1. Sc5GeSe5 (space group C2/m), (100) face, 17.1 Å thick film: PET-OMat-S (machine-learned potential) surface energy 1.14 J/m²
2. intermetallic Ta2Pt (space group I4/mcm): BLYP volume 18.4 Å³ per atom
3. TiV5CrMo (space group Immm): r2SCAN meta-GGA density of states within about 0.4 eV of the Fermi level 1.413 states/eV per atom, energy of mixing from TiV5Mo2 and TiV5Cr2 in the I4/mmm structure 8.211 meV/atom
4. D022 VAl3, Ge_V, 1-in-9 replacement: rev-vdW-DF2 density of states within about 0.4 eV of the Fermi level 0.462 states/eV per atom